{"compound": "K5Mo4O14F", "space_group": "#15", "method": "DFT-r2SCAN", "2p orbital population per F atom (occupied states)": 5.7, "mean energy of the filled fluorine 2p states measured from the valence band edge [eV]": -3.05}
{"compound": "Ni2Au2In", "space_group": "Imma", "method": "DFT-r2SCAN", "5p orbital population per In atom (occupied states)": 2.4, "indium 5p band centre (filled states only, Fermi level at zero) [eV]": -3.94}
{"compound": "Sr4Ca3Zn", "space_group": "#123", "method": "DFT-r2SCAN", "3d orbital population per Zn atom (occupied states)": 10, "zinc 3d band centre (filled states only, Fermi level at zero) [eV]": -7.10}
{"compound": "Mg2AuZn", "space_group": "#225", "method": "DFT-r2SCAN", "5d orbital population per Au atom (occupied states)": 9.8, "gold 5d band centre (filled states only, Fermi level at zero) [eV]": -5.25, "3d orbital population per Zn atom (occupied states)": 10, "zinc 3d band centre (filled states only, Fermi level at zero) [eV]": -7.84}
{"compound": "ScNiRhGe3", "space_group": "I4/mmm", "method": "DFT-r2SCAN", "4s orbital population per Ge atom (occupied states)": 1.4, "germanium 4s band centre (filled states only, Fermi level at zero) [eV]": -9.24, "4p orbital population per Ge atom (occupied states)": 2.9, "germanium 4p band centre (filled states only, Fermi level at zero) [eV]": -3.84}
{"compound": "RhPdSb", "space_group": "#129", "method": "DFT-r2SCAN", "4d orbital population per Rh atom (occupied states)": 8.5, "rhodium 4d band centre (filled states only, Fermi level at zero) [eV]": -2.65, "4d orbital population per Pd atom (occupied states)": 9.4, "palladium 4d band centre (filled states only, Fermi level at zero) [eV]": -2.80, "5s orbital population per Sb atom (occupied states)": 1.6, "antimony 5s band centre (filled states only, Fermi level at zero) [eV]": -10.23}
{"compound": "Ac3Nb2N5S2", "space_group": "#139", "method": "DFT-r2SCAN", "6d orbital population per Ac atom (occupied states)": 1.3, "mean energy of the filled actinium 6d states measured from the valence band edge [eV]": -3.07, "5f orbital population per Ac atom (occupied states)": 0.4, "mean energy of the filled actinium 5f states measured from the valence band edge [eV]": -2.44, "4d orbital population per Nb atom (occupied states)": 2.8, "mean energy of the filled niobium 4d states measured from the valence band edge [eV]": -3.89}
{"compound": "WPd6Pt", "space_group": "#38", "method": "DFT-r2SCAN", "5d orbital population per W atom (occupied states)": 4.6, "tungsten 5d band centre (filled states only, Fermi level at zero) [eV]": -3.46, "4d orbital population per Pd atom (occupied states)": 9.3, "palladium 4d band centre (filled states only, Fermi level at zero) [eV]": -3.01, "5d orbital population per Pt atom (occupied states)": 8.9, "platinum 5d band centre (filled states only, Fermi level at zero) [eV]": -3.67}
{"compound": "VNi14Ga", "space_group": "#123", "method": "DFT-r2SCAN", "3d orbital population per V atom (occupied states)": 3.9, "vanadium 3d band centre (filled states only, Fermi level at zero) [eV]": -2.68, "3d orbital population per Ni atom (occupied states)": 8.8, "nickel 3d band centre (filled states only, Fermi level at zero) [eV]": -2.28, "4s orbital population per Ga atom (occupied states)": 1.3, "gallium 4s band centre (filled states only, Fermi level at zero) [eV]": -8.07}
{"compound": "LaAl3Si2", "space_group": "P6/mmm", "method": "DFT-r2SCAN", "3p orbital population per Si atom (occupied states)": 2.9, "silicon 3p band centre (filled states only, Fermi level at zero) [eV]": -3.73}
{"compound": "La2Rh2Zn", "space_group": "C2/c", "method": "DFT-r2SCAN", "3d orbital population per Zn atom (occupied states)": 9.9, "zinc 3d band centre (filled states only, Fermi level at zero) [eV]": -7.18}
{"compound": "ZnScGaO4", "space_group": "#74", "method": "DFT-r2SCAN", "3d orbital population per Zn atom (occupied states)": 9.9, "mean energy of the filled zinc 3d states measured from the valence band edge [eV]": -4.01, "3d orbital population per Sc atom (occupied states)": 1.2, "mean energy of the filled scandium 3d states measured from the valence band edge [eV]": -2.59, "4s orbital population per Ga atom (occupied states)": 0.5, "mean energy of the filled gallium 4s states measured from the valence band edge [eV]": -5.37}
{"compound": "Ni3FeSn2(PO4)6", "space_group": "#146", "method": "r2SCAN+U", "5p orbital population per Sn atom (occupied states)": 0.9, "tin 5p band centre (filled states only, Fermi level at zero) [eV]": -6.23, "3p orbital population per P atom (occupied states)": 1.0, "phosphorus 3p band centre (filled states only, Fermi level at zero) [eV]": -5.44, "2p orbital population per O atom (occupied states)": 5.1, "oxygen 2p band centre (filled states only, Fermi level at zero) [eV]": -3.34}
{"compound": "Li2U3O7(PO4)2", "space_group": "#141", "method": "DFT-r2SCAN", "2p orbital population per O atom (occupied states)": 4.7, "mean energy of the filled oxygen 2p states measured from the valence band edge [eV]": -2.39}
{"compound": "ScTa3Ru4", "space_group": "#47", "method": "DFT-r2SCAN", "3d orbital population per Sc atom (occupied states)": 1.8, "scandium 3d band centre (filled states only, Fermi level at zero) [eV]": -3.07, "5d orbital population per Ta atom (occupied states)": 3.7, "tantalum 5d band centre (filled states only, Fermi level at zero) [eV]": -3.77, "4d orbital population per Ru atom (occupied states)": 7.3, "ruthenium 4d band centre (filled states only, Fermi level at zero) [eV]": -3.56}
{"compound": "PtZnGe", "space_group": "#216", "method": "DFT-r2SCAN", "4p orbital population per Ge atom (occupied states)": 3.0, "germanium 4p band centre (filled states only, Fermi level at zero) [eV]": -3.80}
{"compound": "Ba2InTaS6", "space_group": "P21/c", "method": "r2SCAN+rVV10", "5p orbital population per Ba atom (occupied states)": 6.0, "mean energy of the filled barium 5p states measured from the valence band edge [eV]": -11.65, "5s orbital population per In atom (occupied states)": 0.9, "mean energy of the filled indium 5s states measured from the valence band edge [eV]": -6.78, "5p orbital population per In atom (occupied states)": 1.6, "5d orbital population per Ta atom (occupied states)": 3.5}
{"compound": "Zr3RuGa3", "space_group": "#12", "method": "DFT-r2SCAN", "4d orbital population per Zr atom (occupied states)": 2.9, "zirconium 4d band centre (filled states only, Fermi level at zero) [eV]": -1.69, "4d orbital population per Ru atom (occupied states)": 7.4, "ruthenium 4d band centre (filled states only, Fermi level at zero) [eV]": -2.30, "4s orbital population per Ga atom (occupied states)": 1.1, "gallium 4s band centre (filled states only, Fermi level at zero) [eV]": -6.76}
{"compound": "Bi4Se2S", "space_group": "R-3m", "method": "r2SCAN+rVV10", "6s orbital population per Bi atom (occupied states)": 1.9, "bismuth 6s band centre (filled states only, Fermi level at zero) [eV]": -10.88, "6p orbital population per Bi atom (occupied states)": 2.7, "4p orbital population per Se atom (occupied states)": 4.5, "selenium 4p band centre (filled states only, Fermi level at zero) [eV]": -3.40, "3p orbital population per S atom (occupied states)": 4.7}
{"compound": "thortveitite-type Mn2P2O7", "method": "r2SCAN+U", "3d orbital population per Mn atom (occupied states)": 5.2, "mean energy of the filled manganese 3d states measured from the valence band edge [eV]": -2.04, "3p orbital population per P atom (occupied states)": 1.1, "mean energy of the filled phosphorus 3p states measured from the valence band edge [eV]": -6.64, "2p orbital population per O atom (occupied states)": 5.1, "mean energy of the filled oxygen 2p states measured from the valence band edge [eV]": -4.20}
{"compound": "Hf4MnNiP2", "space_group": "Pm", "method": "DFT-r2SCAN", "3p orbital population per P atom (occupied states)": 3.8, "phosphorus 3p band centre (filled states only, Fermi level at zero) [eV]": -4.58}
{"compound": "ReBr5", "space_group": "#2", "method": "r2SCAN+rVV10", "5d orbital population per Re atom (occupied states)": 5.1, "rhenium 5d band centre (filled states only, Fermi level at zero) [eV]": -3.55, "4p orbital population per Br atom (occupied states)": 5.2, "bromine 4p band centre (filled states only, Fermi level at zero) [eV]": -2.74}
{"compound": "NiRhPd6", "space_group": "P4/mmm", "method": "DFT-r2SCAN", "3d orbital population per Ni atom (occupied states)": 8.7, "nickel 3d band centre (filled states only, Fermi level at zero) [eV]": -1.95, "4d orbital population per Rh atom (occupied states)": 8.2, "rhodium 4d band centre (filled states only, Fermi level at zero) [eV]": -2.46, "4d orbital population per Pd atom (occupied states)": 9.3, "palladium 4d band centre (filled states only, Fermi level at zero) [eV]": -2.88}
{"compound": "Hf2AlBi3", "space_group": "#115", "method": "DFT-r2SCAN", "5d orbital population per Hf atom (occupied states)": 3.1, "hafnium 5d band centre (filled states only, Fermi level at zero) [eV]": -1.97, "3p orbital population per Al atom (occupied states)": 2.1, "6s orbital population per Bi atom (occupied states)": 1.6, "bismuth 6s band centre (filled states only, Fermi level at zero) [eV]": -11.16, "6p orbital population per Bi atom (occupied states)": 3.4}